Computed values

clean (0001) facet of Ru, reaction TiBr4 → TiBr4* (between the inhibitors) at a full inhibitor layer of (dimethylamino)trimethylsilane (bound by SiMe3(NMe2) → SiC5H14N* + ½ H2; 1.9 per nm²), 1.57 nm² of surface per supercell by optB88-vdW//r2SCAN+rVV10 (remark: not checked against measurements; the inhibitors move aside, over an unknown barrier; the top may be a constrained point on the way into the layer) -> ΔE‡ relative to the separated reactants -0.81 eV
clean (110) facet of Cu, reaction HfCl4 → HfCl3* + Cl* at a full inhibitor layer of (dimethylamino)trimethylsilane (bound by SiMe3(NMe2) → SiC5H14N* + ½ H2; 1.9 per nm²), 1.08 nm² of surface per supercell by optB88-vdW//r2SCAN+rVV10 (remark: not checked against measurements; from a constrained structure, not a true saddle; the inhibitors move aside, over an unknown barrier) -> ΔE‡ relative to the separated reactants -0.46 eV, reaction barrier from the adsorbed state 0.53 eV, change in transition-state energy due to the inhibitor (inhibited − uninhibited, most favorable site on each) 0.76 eV